Calculated properties

Formula, Symmetry, Case, Method, Remark, Work function [eV]
(100)-oriented Pt2Cu surface, Cmcm, film thickness 7.5 Å, MS1, -, 5.23
(100)-oriented LaZn4 surface, Cmcm, film thickness 12.5 Å, HSE06, -, 3.67
Nb2C, -, "film with its surfaces parallel to the (010) planes, roughly 8 Å in thickness, outermost Nb sites occupied by V", PBEsol, -, 3.86
(101)-oriented Sc3PdNi2 surface, P4/mmm, film thickness 12.0 Å, r2SCAN+rVV10, -, 3.59
NiF3, -, "(11-20) film, about 10 Å thick, with Br for the outermost F", r2SCAN, -, 6.20
(11-20)-oriented LaZnAsN surface, R3m, film thickness 4.0 Å, PBEsol, -, 3.89
Ni2Zn2Ge, -, "film with its surfaces parallel to the (10-10) planes, ca. 14 Å thick, in the ordered crystal's own setting", HSE06, -, 4.35
(10-10)-oriented Ta2AgAl3 surface, P6_3/mmc, film thickness 9.0 Å, HSE06, -, 4.29
(100)-oriented Pd7BiTe2 surface, I4/mmm, film thickness 4.3 Å, PBEsol, -, 4.32
(001)-oriented ordered NiGe0.5Si0.5 surface, P2_1/m, film thickness 11.3 Å, LDA, -, 4.44
CoPt4, -, "(10-11) film, about 7 Å thick ({733} on the underlying cubic axes), with Ir for the outermost Pt", r2SCAN, doubtful, 5.40
SrPdSb, -, "film with its surfaces parallel to the (11-20) planes, ca. 9 Å thick, in the ordered crystal's own setting", LDA, -, 4.11